First-principles data

formula, space group, system, method, remark, result, lab value
MgCuZnCdSe₄, I-4, at a pressure of 4 GPa, r2SCAN+D4, -, density of states within about 0.2 eV of the Fermi level 0.613 states/eV per atom, -
Nb2PtAl3, Cmmm, "+2% biaxial strain in the (001) plane, other dimensions held", r2SCAN+rVV10, -, density of states within about 0.2 eV of the Fermi level 0.379 states/eV per atom, -
Pt₂AgCu₅, P4/mmm, -, LDA (VWN), -, density of states within about 0.2 eV of the Fermi level 0.411 states/eV per atom, -
ordered Hf₀.₅Ti₀.₅SeTe, P3m1, "biaxial ε∥ = -1%, (0001) plane", rVV10, -, "density of states within about 0.2 eV of the Fermi level 0.353 states/eV per atom; energy relative to the unstrained cell 1.505 meV/atom; mean in-plane stress, positive in tension -0.924 GPa", -
Y3CoAl3Sn2, P-62m, -, MS-B86bl, -, density of states within about 0.2 eV of the Fermi level 0.312 states/eV per atom, -
Ca₂Co₂BSi, Immm, "biaxial ε∥ = -1%, (100) plane", GGA-PBEsol, -, "density of states within about 0.2 eV of the Fermi level 0.497 states/eV per atom; energy relative to the unstrained cell 1.362 meV/atom; mean in-plane stress, positive in tension -1.382 GPa", -
La₇In, Fm-3m, -, HISS, -, density of states within about 0.2 eV of the Fermi level 1.172 states/eV per atom; shear modulus (Hill average) 12.17 GPa; Young's modulus (Hill average) 31.85 GPa; elastic constant C11 34.70 GPa; elastic constant C12 24.29 GPa; elastic constant C44 21.23 GPa, -
Hf₂RuZn, P4/mmm, -, AM05, -, density of states within about 0.2 eV of the Fermi level 0.385 states/eV per atom; mean Fermi velocity 3.575 10⁵ m/s, -
Cu₄Ag₄Ge, I4/mmm, -, optB88-vdW, doubtful, density of states within about 0.2 eV of the Fermi level 0.252 states/eV per atom, -
orthorhombic PtSi, -, -, r²SCAN, -, density of states within about 0.2 eV of the Fermi level 0.218 states/eV per atom, -
Ag2CuSiTe4, I-42m, -, r2SCAN+SOC, -, density of states within about 0.2 eV of the Fermi level 0.460 states/eV per atom, -
Ti₂CoP, Amm2, -, vdW-DF-cx, -, density of states within about 0.2 eV of the Fermi level 1.180 states/eV per atom; mean Fermi velocity 1.945 10⁵ m/s, -
OsB, Immm, -, GGA-PBEsol, -, "density of states within about 0.2 eV of the Fermi level 0.224 states/eV per atom; mean Fermi velocity 7.916 10⁵ m/s; Drude plasma energy (mean over directions) 6.150 eV; resistivity times mean free path, ρλ (mean over directions) 11.03 10⁻¹⁶ Ω m²", -
Mg₂Y₂CuAu₃, I4mm, -, TM, -, density of states within about 0.2 eV of the Fermi level 0.533 states/eV per atom, -
Pt, -, +2% [111] uniaxial strain, GGA-PBEsol, -, "density of states within about 0.2 eV of the Fermi level 1.775 states/eV per atom; mean Fermi velocity 4.294 10⁵ m/s; Drude plasma energy (mean over directions) 8.916 eV; Drude plasma energy (in the basal plane) 9.122 eV; Drude plasma energy (along c) 8.489 eV; resistivity times mean free path, ρλ (mean over directions) 3.479 10⁻¹⁶ Ω m²", "unstrained Pt (Fm-3m): plasma energy = 6.6 eV (300 K, infrared Drude fit), plasma energy = 5.1 eV"
GaB2NSb2, P3m1, -, rSCAN, -, density of states within about 0.2 eV of the Fermi level 0.075 states/eV per atom, -
HfV₄W, F-43m, at the lattice parameters of TiV₄W, GGA-PBEsol, -, density of states within about 0.2 eV of the Fermi level 1.397 states/eV per atom, -
antiperovskite Mn4N, Pm-3m, +0.5% uniaxial strain along [001], r²SCAN, -, "density of states within about 0.2 eV of the Fermi level 0.847 states/eV per atom; spin polarisation near the Fermi level -63.80 %; largest spin moment on one atom 3.968 μB; energy relative to the unstrained cell 0.102 meV/atom; uniaxial stress, positive in tension 0.518 GPa", "unstrained Mn4N (Pm-3m): ordered moment = 3.8 μB (for Mn, 1a site)"
NbMnRuIr, F-43m, -0.5% biaxial strain in the (111) plane, DFT-LDA, -, density of states within about 0.2 eV of the Fermi level 0.456 states/eV per atom; mean Fermi velocity 3.982 10⁵ m/s; spin polarisation near the Fermi level 30.19 %; largest spin moment on one atom 3.536 μB, -
VNi₅, Cmmm, -, r²SCAN, -, density of states within about 0.2 eV of the Fermi level 1.074 states/eV per atom, -
Ba2RhCu2, R-3m, -, HSE, -, density of states within about 0.2 eV of the Fermi level 0.589 states/eV per atom, -
Sc₂Pt₃Al, R-3m, -, rMS-RPBEl, -, density of states within about 0.2 eV of the Fermi level 0.467 states/eV per atom, -
V6IrGe, Pm-3, -, rVV10, -, density of states within about 0.2 eV of the Fermi level 1.130 states/eV per atom, -
V₃Al, Cmmm, -, LDA (VWN), -, density of states within about 0.2 eV of the Fermi level 1.244 states/eV per atom; mean Fermi velocity 2.729 10⁵ m/s, -
La₂Cd₄Zn₂GaSn, C222, at the lattice parameters of La₂Au₄Zn₂GaSn, r²SCAN, -, density of states within about 0.2 eV of the Fermi level 0.333 states/eV per atom, -
TiAu₅, Cmmm, -, DFT-LDA, -, density of states within about 0.2 eV of the Fermi level 0.855 states/eV per atom; spin polarisation near the Fermi level 14.71 %; largest spin moment on one atom 0.250 μB, -
In4AlN2As3, R3m, on the lattice of Ga4AlN2As3, r²SCAN, -, density of states within about 0.2 eV of the Fermi level 0.093 states/eV per atom, -
Zn₃In₂Te₂, R-3m, at the lattice parameters of Ni₃In₂Te₂, r²SCAN, doubtful, density of states within about 0.2 eV of the Fermi level 0.324 states/eV per atom, -
ordered W₀.₅Mo₀.₅C, Pmm2, -, WC, -, density of states within about 0.2 eV of the Fermi level 0.190 states/eV per atom; mean Fermi velocity 5.006 10⁵ m/s, -
TiRh₂Al₃, P4/mmm, "biaxial ε∥ = +1.5%, (001) plane", r²SCAN, -, "density of states within about 0.2 eV of the Fermi level 0.371 states/eV per atom; energy relative to the unstrained cell 4.818 meV/atom; mean in-plane stress, positive in tension 3.561 GPa", -
Ta₂Se₃, P2₁/m, "biaxial ε∥ = +1.2%, (100) plane", mBEEF, -, density of states within about 0.2 eV of the Fermi level 0.430 states/eV per atom, -
Sc₂ZrN, Immm, -, GGA-PBEsol, -, "density of states within about 0.2 eV of the Fermi level 0.887 states/eV per atom; mean Fermi velocity 2.779 10⁵ m/s; Drude plasma energy (mean over directions) 3.569 eV; resistivity times mean free path, ρλ (mean over directions) 12.69 10⁻¹⁶ Ω m²", -